DFT results

RhPdZnGa in F-43m, (110) surface, 4.2 Å film | vdW-DF3-opt1 | density of states within about 0.2 eV of the Fermi energy 0.417 states/eV per atom
FeCo3Ga2 in P4/mmm, (101) surface, 8.1 Å film | HISS | density of states within about 0.2 eV of the Fermi energy 0.227 states/eV per atom | spin polarization near EF 27.47 % | max. atomic spin moment ms 3.391 Bohr magnetons
Pt3Sn4 in C2/m, monoclinic | DFT (LDA) | density of states within about 0.2 eV of the Fermi energy 0.322 states/eV per atom
HfTi2Te6 in P-31m, sheet, 4 layers | r2SCAN+SOC | density of states within about 0.2 eV of the Fermi energy 0.411 states/eV per atom
RhCo3(0001) surface in P6_3/mmc, hexagonal, t_film = 4.1 Å | HSE03 (remark: doubtful: the cells may be in different spin or electronic states, so their differences needn't come from the stated change) | density of states within about 0.2 eV of the Fermi energy 0.521 states/eV per atom | spin polarization near EF -43.32 % | max. atomic spin moment ms 2.227 Bohr magnetons
Fe6Co, (11-20) surface slab, t_film ≈ 10 Å, surface ∥ parent {321}_cubic | DFT-r2SCAN | density of states within about 0.2 eV of the Fermi energy 0.589 states/eV per atom | spin polarization near EF -54.95 % | max. atomic spin moment ms 3.060 Bohr magnetons
Ru4Ni3(001) surface in C2/m, monoclinic, t_film = 15.2 Å | DFT (LDA) | density of states within about 0.2 eV of the Fermi energy 1.181 states/eV per atom
WPt2Ni(100) surface in I4/mmm, tetragonal, t_film = 9.5 Å | DFT-r2SCAN | density of states within about 0.2 eV of the Fermi energy 0.667 states/eV per atom
Y3Zn2Ga(110) surface in P4/mmm, tetragonal, t_film = 9.9 Å | TASK | density of states within about 0.2 eV of the Fermi energy 0.819 states/eV per atom
CaCu2Al2 in P4/nmm, tetragonal | DFT-HSE06 (remark: doubtful) | density of states within about 0.2 eV of the Fermi energy 0.381 states/eV per atom
ScHfIrCo(110) surface in F-43m, cubic, t_film = 9.0 Å | DFT-HSE06 | density of states within about 0.2 eV of the Fermi energy 0.451 states/eV per atom | spin polarization near EF 3.57 % | max. atomic spin moment ms 1.750 Bohr magnetons
RhPd4Zn5 in P4/mmm, (101) surface, 8.9 Å film | DFT-PBEsol | density of states within about 0.2 eV of the Fermi energy 0.367 states/eV per atom
WV3Se8 in Cm, monoclinic, two-dimensional crystal, 1 layer thick | rVV10 | density of states within about 0.2 eV of the Fermi energy 0.392 states/eV per atom | spin polarization near EF 16.50 % | max. atomic spin moment ms 0.985 Bohr magnetons
TaNbIn in I4mm, tetragonal | DFT-HSE06 | density of states within about 0.2 eV of the Fermi energy 0.531 states/eV per atom | mean Fermi velocity ⟨vF⟩ 5.058 10⁵ m/s
TiPdZn2(110) surface in F-43m, cubic, t_film = 8.6 Å | DFT-HSE06 | density of states within about 0.2 eV of the Fermi energy 0.333 states/eV per atom
AuAgCu2 in Pmmm, orthorhombic | r2SCAN+SOC | density of states within about 0.2 eV of the Fermi energy 0.266 states/eV per atom | mean Fermi velocity ⟨vF⟩ 10.39 10⁵ m/s
ZrNb2WN4(11-20) surface in P3m1, trigonal, t_film = 7.4 Å | DFT-r2SCAN | density of states within about 0.2 eV of the Fermi energy 0.392 states/eV per atom
CaScSe2(100) surface in P4/nmm, tetragonal, t_film = 4.0 Å | r2SCAN+rVV10 | density of states within about 0.2 eV of the Fermi energy 0.589 states/eV per atom
Pd4CuIn in C2/m, (110) surface, 10.4 Å film | DFT-r2SCAN | density of states within about 0.2 eV of the Fermi energy 0.443 states/eV per atom
Cu5Zn2Al, (100) surface slab, approximately 7 Å in thickness, {110}-oriented in the parent tetragonal frame, tin in place of the outermost aluminum | DFT-r2SCAN (remark: doubtful) | density of states within about 0.2 eV of the Fermi energy 0.322 states/eV per atom
Zr4TaN4(001) surface in I4/m, tetragonal, t_film = 9.2 Å | DFT-HSE06 | density of states within about 0.2 eV of the Fermi energy 0.239 states/eV per atom
BaZn2InSn, (100) surface slab, about 9 Å thick, orientation given in the ordered crystal's axes, with gallium in place of the outermost indium | vdW-DF-C09 | density of states within about 0.2 eV of the Fermi energy 0.364 states/eV per atom
LaPtGe3(100) surface in P2/m, monoclinic, t_film = 8.5 Å | DFT-PBEsol | density of states within about 0.2 eV of the Fermi energy 0.495 states/eV per atom
Co3PtNi3(0001) surface in P6_3/m, hexagonal, t_film = 6.1 Å | DFT-HSE06 | density of states within about 0.2 eV of the Fermi energy 0.195 states/eV per atom | spin polarization near EF 12.48 % | max. atomic spin moment ms 2.340 Bohr magnetons
CrAl8 in I4/mmm, (001) surface, 7.8 Å film | r2SCAN+rVV10 | density of states within about 0.2 eV of the Fermi energy 0.439 states/eV per atom | max. atomic spin moment ms 3.768 Bohr magnetons
AgIn4 in I4/m, tetragonal | N12 | density of states within about 0.2 eV of the Fermi energy 0.453 states/eV per atom
La2Ni3Si2(001) surface in C2/m, monoclinic, t_film = 11.9 Å | DFT-r2SCAN | density of states within about 0.2 eV of the Fermi energy 0.662 states/eV per atom
Fe5Pt4Ni(110) surface in Pmmm, orthorhombic, t_film = 6.5 Å | DFT-PBEsol | density of states within about 0.2 eV of the Fermi energy 0.910 states/eV per atom | spin polarization near EF -53.61 % | max. atomic spin moment ms 3.032 Bohr magnetons
Rh2Zn in I4/mmm, tetragonal | DFT-HSE06 | density of states within about 0.2 eV of the Fermi energy 0.639 states/eV per atom | mean Fermi velocity ⟨vF⟩ 4.810 10⁵ m/s
VAu8(001) surface in I4/mmm, tetragonal, t_film = 8.0 Å | DFT-r2SCAN (remark: not the ground state) | density of states within about 0.2 eV of the Fermi energy 0.474 states/eV per atom | spin polarization near EF 39.80 % | max. atomic spin moment ms 2.804 Bohr magnetons
Nb8Mn(100) surface in I4/mmm, tetragonal, t_film = 9.7 Å | r2SCAN+rVV10 | density of states within about 0.2 eV of the Fermi energy 1.038 states/eV per atom
ordered Sr0.5Ca0.5Ag in P4/mmm, tetragonal | DFT-HSE06 | density of states within about 0.2 eV of the Fermi energy 0.695 states/eV per atom | mean Fermi velocity ⟨vF⟩ 5.624 10⁵ m/s